| Compound | Case | Method | Remark | Passivation reaction energy (negative if exothermic) exchanging atoms with N2 molecules and H2 molecules (Fermi level at mid-gap of amorphous InGaZnO4) [eV] | Passivation reaction energy (negative if exothermic) from NH3, releasing H2 (Fermi level at mid-gap of amorphous InGaZnO4) [eV] |
|---|---|---|---|---|---|
| O vacancy plus added NH near the interface between amorphous SiO2 and the amorphous InGaZnO4 beneath it | distance from interface 1 into the amorphous InGaZnO4: 0.8 Å | HISS | one site in one model; a lower structure may be missing; includes a wider rearrangement of the stack; not checked against measurements | 1.09 | 2.32 |